Simulation summary

formula & symmetry & system & theory & remark & result \\
\hline
a Si dangling bond (backed by two Si and one Ge) near the interface of HfO2/SiO2 on Si0.75Ge0.25(001) strained to Si & - & 0.4 Å into the Si0.75Ge0.25 from interface 1, the upper (001) face of Si0.75Ge0.25 against SiO2, total charge 0, reaction: Si-H + HF → Si-F + H2 & r2SCAN+rVV10 & one path at one site in one model; not checked against measurements & Ea,fwd 2.22 eV; ETS − EFS 2.46 eV; energy change of the reaction (products minus reactants) -0.25 eV \\
zinc-blende ZnSe & F-43m, #216 & zinc monovacancy, total magnetic moment 1 μB for q = +1 and 0 μB for q = 0 & HISS & the same atoms are lower as another defect; this method missed its lab check & (+1/0) charge transition level above the VBM 0.24 eV; (+1/0) charge transition level below the CBM 2.62 eV \\
MoP & P-6m2, #187 & magnesium interstitial defect & optB86b-vdW on r2SCAN geometries & not checked against measurements & E_sol(Mg) vs. bulk Mg 5.75 eV \\
a single Mo adatom on Pt(111) with a quarter monolayer of N & - & - & RPBE & the same calculation in r2SCAN+rVV10 missed its lab check on metal adatoms; the adatom is metastable, as it's lower once it enters or rearranges the surface; the added element's arrangement is assumed & energy of adsorption from the free atom (negative for stable adsorption) -4.813 eV \\
the reaction Ru(chd)(CO)3* → Ru(cyclo[CH2CHCHCHCHCH])(CO)3* + H* on Ru(10-11) & - & chd: 1,3-cyclohexadiene & harmonic transition-state theory on RPBE//rev-vdW-DF2 & an adsorbate's ring lies on the surface, and has nearly left its metal & 300 °C reverse rate constant per site at unit coverages, log10(k/s⁻¹) 2.9 \\
bare AlN (10-10) substrate & - & C atom (bonded to 3 H and C; one of 4 alike) of intact adsorbed Hf(NEtMe)4, surface coverage 0.59 nm⁻² & r2SCAN+rVV10 & partly dissociated, with a bond stretched by over 18%; at best metastable, as a reacted form is lower & r(C-H) 1.09 Å; C–C bond length 1.53 Å; height above the topmost non-hydrogen atom of the adsorbate-free surface 2.9 Å \\
TiC & Fm-3m & Be on Ti's site, rich limits set by the pure elements or spontaneous vacancies, ignoring other compounds & RPBE on r2SCAN geometries & not checked against measurements & defect formation energy of dissolved Be, Ti-rich chemical potentials, bulk Be reference 3.37 eV; defect formation energy of dissolved Be, C-rich chemical potentials, bulk Be reference 2.87 eV \\
cubic CdS & F-43m, #216 & calcium on the cadmium site & r²SCAN & - & Bader charge on Ca for defect charge state q = 0 1.51 e \\
interstitial O near SiO₂ on the (0001) and (000-1) faces of 4H-SiC & - & 2.2 Å into the 4H-SiC from interface 2, the C face, (000-1), of 4H-SiC against SiO2, bonded to 3 Si at charge +2, bonded to 1 C + 2 Si at charge -2 & HISS & one site in one model; involves a charge that breaks a bond of the interface's own; the same calculation in HSE06 missed its lab check & Et − Ev (0/-2), 4H-SiC 3.36 eV \\
Q³ α-cristobalite SiO₂(101) surface (4.9 SiOH nm⁻²) & - & band of the Hf-Cl stretch of Cl bonded to Hf (one mode per cell) at the reacting site before the step O-HfCl2(OH)* + H2O → O-HfCl(OH)2* + HCl (earlier: HfCl4 binds at O-H and loses Cl as HCl, then H2O replaces the grafted group's Cl with OH, releasing HCl), cell area 1.6 nm² & GGA-PBEsol & - & mean bond length ⟨r⟩ of the stretching bonds 2.333 Å \\
ZrSiO4 & I41/amd & Re on Zr's site & HSE & - & nearest-neighbour Re–O distance, charge state +3 1.93 Å; Re off-site displacement, q = +3 0.00 Å; nearest-neighbour Re–O distance, charge state +2 2.01 Å; Re off-site displacement, q = +2 0.00 Å; nearest-neighbour Re–O distance, charge state +1 1.99 Å; Re off-site displacement, q = +1 0.18 Å \\
monoclinic HfO2 & P21/c & Al on Hf's site next to In on Hf's site, charge -1, spin 1/2, about C1 symmetry, nucleus: Al with 6 O at 1.84 to 2.18 Å, part of the defect, 1.87 Å from the atom with the most spin & DD-PBE0 on HSE06 geometries & this charge is never the stable one; the isotropic part lacks core polarization & ²⁷Al Fermi contact coupling A_iso -14.5 MHz; b(²⁷Al) = (A∥ − A_iso)/2 0.92 MHz \\